DFT results

| Formula | System | Theory | Remark | E_ads for reactive adsorption from the gas phase (negative if exothermic) [eV] |
|---|---|---|---|---|
| Mn2(CO)10 on an otherwise clean Cu(111) surface | coverage 0.67 per nm², reacted: split into 2 × MnC5O5 (on Cu), 1 Mn-Mn bond opened | rev-vdW-DF2 | the same calculation in r2SCAN+rVV10 missed its lab check; other products may be lower | -1.62 |
| WF6 adsorbed on bare α-Al2O3(0001) | coverage 0.73 per nm², reacted: split into WF4 (on Al and O) and 2 × F (on Al), 2 W-F bonds opened | ωB97M-V//r²SCAN+rVV10 | not checked against measurements; other products may be lower | -3.76 |
| N adatom on mixed OH/H2O-terminated GaN(0001), 3:1 OH:H2O on the top Ga atoms | coverage 0.95 per nm², reacted: NOH2 (with H2O from the surface, on Ga) | rev-vdW-DF2//r²SCAN+rVV10 | not checked against measurements; the slab has an unscreened polarization field; the surface is metastable, as it has a lower form; other products may be lower | -2.55 |
| CF2 on Si(110) whose top Si atoms each carry one H | coverage 0.80 per nm², reacted: CHF2 (with H from the surface, on Si) | rev-vdW-DF2//r²SCAN+rVV10 | not checked against measurements; other products may be lower | -2.52 |
| SiH2Cl2(ads) on bare β-phase Mo2N(001) | coverage 0.69 per nm², reacted: split into SiH (on Mo), H (on Mo) and 2 × Cl (on Mo), 1 Si-H and 2 Si-Cl bonds opened | vdW-DF2 | the same calculation in r2SCAN+rVV10 missed its lab check; the surface is metastable, as it has a lower form; other products may be lower | -3.14 |
| XeF2 adsorbed on the α-cristobalite SiO2 (101) surface with 2.4 OSiMe3 nm⁻² and 2.4 OH nm⁻² | coverage 0.61 per nm², reacted: split into Xe (unbound), F (on Si) and CH3F (with CH3 from the surface, unbound), 2 Xe-F bonds opened | ωB97M-V//r²SCAN+rVV10 | not checked against measurements; one of several forms of this termination; other products may be lower | -5.82 |
| TaCl5 adsorbed on hydroxylated bixbyite Y2O3(111), with 3.1 bridging OH per nm² | coverage 0.52 per nm², reacted: split into TaCl4 (on O and Y) and Cl (on Y), 1 Ta-Cl bond opened | RPBE-D3//r²SCAN+rVV10 | not checked against measurements; other products may be lower | -4.13 |
| HF on aminated m-HfO2(001) (3.8 bridging NH2 and 3.8 bridging OH per nm²) | coverage 0.95 per nm², reacted: split into F (on Hf) and H (on N), 1 F-H bond opened | HSE06-D3//r²SCAN+rVV10 | not checked against measurements; the surface is metastable, as it has a lower form; other products may be lower | -1.97 |
| Cr(CO)6 on an otherwise clean W(110) surface | coverage 0.88 per nm², reacted: split into CrC5O5 (on W) and CO (on W), 1 Cr-C bond opened | r²SCAN+rVV10 | this method missed its lab check; other products may be lower | -5.76 |
| HfI4 adsorbed on an amorphous Si3N4 surface carrying 4.3 NH2 and 4.3 NH groups per nm² | coverage 0.86 per nm², reacted: split into HfI3 (on N) and I (on Si), 1 Hf-I bond opened | ωB97M-V//r²SCAN+rVV10 | not checked against measurements; one small patch, and a learned potential made the glass; the surface is metastable, as it has a lower form; other products may be lower | -2.44 |
| EtOH adsorbed on bare AlN(10-10) | coverage 1.08 per nm², reacted: split into C2H5O (on Al) and H (on N), 1 O-H bond opened | rev-vdW-DF2//r²SCAN+rVV10 | not checked against measurements; other products may be lower | -3.03 |
| AsH3 on an otherwise clean Rh(111) surface | coverage 1.01 per nm², reacted: split into As (on Rh) and 3 × H (on Rh), 3 As-H bonds opened | RPBE | the same calculation in r2SCAN+rVV10 missed its lab check; other products may be lower | -3.27 |